DFT results

Compound, Space group, Functional, Volume [Å³ per atom]
BiNbZr, "Fmmm, orthorhombic", PET-OMat-S (machine-learned potential), 22.9
ThFr₂I₆, "P3̄m1, trigonal", PBEsol, 46.6
Sn₄Pt₂Ir, "R3̄m, rhombohedral", r2SCAN, 21.0
Rh8Sn, I4/mmm, PET-OMat-S (machine-learned potential), 14.7